DFT results

When a Ga atom (with a share of the trapped electrons; neighbours O at 1.86, 1.88 and 1.98 Å; nearest metal Ga at 2.38 Å; 1.7 Å from the defect) at an O vacancy with one H 3.9 Å away (charge -1; as H on metal; the missing O was bonded to 2 Ga and 2 Zn; the metals nearest to the vacant site are Ga at 1.4 Å, Ga at 1.7 Å, Ga at 2.1 Å, Ga at 3.0 Å and Ga at 3.6 Å) in amorphous Ga-Zn oxide (Ga:Zn = 5:1) is calculated with r2SCAN meta-GGA (remark: not checked against measurements; a learned potential made the glass; metals trap two of the electrons; without the cell's charged background, about 0.2 eV higher per unit of positive charge; with the core hole its sign may differ), the ΔEB(Ga 1s, initial state) with respect to the pristine-film Ga average is -0.10 eV and the initial-state contribution to the Ga 1s binding energy shift, referenced to the same atom with no defect present is -0.40 eV.